Calculated properties

compound, space group, theory, result
TlCaCl3, Cmcm, DFT-HSE06, calculated minimum direct band gap 5.24 eV; calculated electronic band gap E_g with SOC included 4.76 eV; calculated lowest direct energy gap with spin–orbit effects 5.03 eV
Cl4KOV, "C2, #5", DFT-HSE06, calculated minimum direct band gap 2.56 eV; calculated electronic band gap E_g with SOC included 2.55 eV
Ge5Si11, Cm, DFT-HSE06, calculated minimum direct band gap 1.12 eV; calculated electronic band gap E_g with SOC included 1.02 eV
Rb3Am(PO4)2, P-3m1, DFT-HSE06, calculated minimum direct band gap 3.51 eV
AgF6FeTl2, "R-3, #148", DFT-HSE06, calculated minimum direct band gap 3.60 eV; calculated electronic band gap E_g with SOC included 3.54 eV
layered perovskite Ag2La2O10Ti3, -, DFT-HSE06, calculated minimum direct band gap 3.73 eV; calculated electronic band gap E_g with SOC included 3.32 eV
Cs2S2O3·H2O, "C2/m, #12", DFT-HSE06, calculated minimum direct band gap 5.57 eV; calculated electronic band gap E_g with SOC included 5.52 eV
CrFe2Se4, "P-1, #2", DFT-HSE06, calculated minimum direct band gap 0.75 eV